Calculated properties

Al2CS (No. 160) was studied in SevenNet-l3i5+D3(BJ) (machine-learned potential), where its ΔH_f equals -0.51 eV/atom.

Within PBEsol, a sheet of Bi2SeTe2 is found to have a ΔH_f of -0.22 eV/atom.

HfSe2 (No. 14) was studied in PBE+D3(BJ), where its ΔH_f equals -1.22 eV/atom.

Within MACE-MPA-0 (machine-learned potential), CdO7Zn6 (No. 160) is found to have a ΔH_f of -1.49 eV/atom.

C4Mo2TaW (No. 187) was studied in PBEsol, where its ΔH_f equals -0.07 eV/atom.

HfSiC2 (P3m1) was studied in r2SCAN (remark: doubtful: it includes the strain energy of another functional's geometry), where its ΔH_f equals -0.24 eV/atom.

Within rev-vdW-DF2, PtSe6SnZr (No. 146) is found to have a ΔH_f of -0.62 eV/atom.

Within revPBE+D3, CdHgS2 (R3m) is found to have a ΔH_f of -0.51 eV/atom.

Within r2SCAN, HfTaC2 (P4/mmm) is found to have a ΔH_f of -0.97 eV/atom.

Within PBE, Na4CoPd (Fmmm) is found to have a ΔH_f of 0.26 eV/atom.

C2SiTi (No. 156) (P3m1 order with 38% unlike pairs) was studied in PBE (remark: doubtful: it includes the strain energy of another functional's geometry), where its ΔH_f equals -0.14 eV/atom.

Ba3Fe2O5Te (No. 123) was studied in PBE (remark: doubtful: it includes the strain energy of another functional's geometry), where its ΔH_f equals -1.89 eV/atom.

Within LDA, Ge2O6TiZr (No. 225) is found to have a ΔH_f of -2.33 eV/atom.

Within PBE, Co3La7 (No. 186) is found to have a ΔH_f of -0.10 eV/atom.

CsF2Tl (No. 123) was studied in PET-MAD-S 1.6 (machine-learned potential), where its ΔH_f equals -2.34 eV/atom.

CdPbTe2 (No. 156) was studied in PBE, where its ΔH_f equals -0.33 eV/atom.